{"formula": "C24H16S2", "sg": "#4", "xc": "rVV10", "remark": "without LO-TO splitting", "maximum zone-center phonon frequency (no LO-TO splitting) [cm^-1]": 3105}
{"formula": "C5H5Br5", "sg": "P21/c", "case": "at 2 GPa", "xc": "r2SCAN+D3(BJ)", "remark": "without LO-TO splitting", "maximum zone-center phonon frequency (no LO-TO splitting) [cm^-1]": 3160}